According to RPBE on r²SCAN+rVV10 geometries, Cs/1T-HfS₂ monolayer with one upper-face S monovacancy (one Cs atom, no substrate) (remark: the same calculation in r2SCAN+rVV10 missed its lab check; may not be converged) has a relative energy of the permeation transition state (reference: isolated atom) of 3.90 eV and an energy at the top of the pass-through path measured from the adatom state on the pristine monolayer of 6.37 eV.
At the r²SCAN+rVV10 level, one Si atom on free-standing graphene with a four-atom hole (one C and its three neighbours) (remark: r2SCAN+rVV10 missed the one such barrier measured; bonds of the sheet break open) shows a transition-state energy ETS for penetration (isolated-atom reference) of -3.56 eV and a TS energy for passing through the layer relative to the pristine-layer adatom of -2.99 eV.